At the DFT (PBEsol) level, the (001) facet of MnFe₂ (Fmmm) (11.9 Å slab) shows a theoretical Eg of 0.0 eV.